HgTl2PbBr4 in C2/m, no. 12, -1% biaxial strain parallel to (100); r2SCAN meta-GGA; theoretical band-gap energy 2.16 eV
ordered CdSn0.5Ge0.5P1.5As0.5 in Pm, no. 6; DFT (PBEsol); E_f 0.00 eV atom⁻¹
ordered MgSe0.5S0.5 in P-4m2, no. 115, -3% [100] uniaxial strain; SevenNet-l3i5 (machine-learned potential); volume per atom 24.7 Å³ per atom
BaPb in P-1; HISS; theoretical band-gap energy 0.00 eV
Na2ScTiO4 in P2/m, no. 10, +1.6% biaxial strain parallel to (001); r2SCAN meta-GGA; longest Ti–X distance (X = first-shell neighbor) 2.111 Å; (001) out-of-plane strain -0.850 %
MnB2SiO6 in R-3, no. 148; HSE06 hybrid DFT; net magnetization 0.50 μ_B/atom
CoAgAu5 in R3m, no. 160; EAM (force field); lowest Γ-point phonon frequency excluding acoustic modes (imaginary reported as negative) 24.58 cm⁻¹
CsNa2PSe4 in I-42m, no. 121; DFT-LDA; E_f -0.78 eV atom⁻¹